DFT results

CoPdNi4 (space group C2/m); EAM (force field) (remark: without LO-TO splitting); maximum zone-center phonon frequency (no LO-TO splitting): 296 cm⁻¹
triclinic Na$_{4}$Ga$_{4}$As$_{3}$P (space group P1); PET-OMAD-S (machine-learned potential) (remark: without LO-TO splitting); maximum zone-center phonon frequency (no LO-TO splitting): 283 cm⁻¹
monoclinic BaMnSb$_{2}$O$_{8}$ (space group C2/m); MACE-MPA-0 (machine-learned potential) (remark: without LO-TO splitting); maximum zone-center phonon frequency (no LO-TO splitting): 770 cm⁻¹
monoclinic CCl$_{3}$F$_{3}$Si (space group C2/m), at 3 gigapascals; HSE06+D3 (remark: without LO-TO splitting); maximum zone-center phonon frequency (no LO-TO splitting): 1238 cm⁻¹
monoclinic HgAlGaSe$_{2}$Te$_{2}$ (space group C2); MACE-MPA-0+D3(BJ) (machine-learned potential) (remark: without LO-TO splitting); maximum zone-center phonon frequency (no LO-TO splitting): 328 cm⁻¹
Zr3Pd2PtIn3 (space group P-62m); MACE-MPA-0 (machine-learned potential) (remark: without LO-TO splitting); maximum zone-center phonon frequency (no LO-TO splitting): 171 cm⁻¹
tetragonal Au$_{3}$SiTe$_{4}$ (space group I-42m); PET-OMat-S (machine-learned potential) (remark: without LO-TO splitting); maximum zone-center phonon frequency (no LO-TO splitting): 285 cm⁻¹
cubic Pb$_{2}$AlNbO$_{6}$ (space group Fm-3m); BEEF-vdW (remark: without LO-TO splitting); maximum zone-center phonon frequency (no LO-TO splitting): 768 cm⁻¹